Calculated properties

rhombohedral CsRb$_{2}$Ag$_{3}$As$_{2}$ [#166], (0001) biaxial strain, ε = -1.5% by DFT-PBEsol => average electron effective mass 0.25 m_e
triclinic Zr$_{3}$TaSi$_{4}$C$_{8}$ [#1] by DFT-PBEsol => average DOS within approximately ±0.4 eV of the Fermi level 0.193 states/eV per atom